* cubic BN (space group F-43m, #216), 30° Shockley partial dislocation, Burgers vector 1/6⟨112⟩, line along ⟨110⟩, glide plane (111), lowest core structure found, dipole array with cores 12 Å apart: r2SCAN (remark: not checked against measurements) coefficient of ln(R/rc) in the elastic energy per unit length 0.439 eV/Å, dislocation excess volume per unit length (average of B and N cores) 1.1 Å³/Å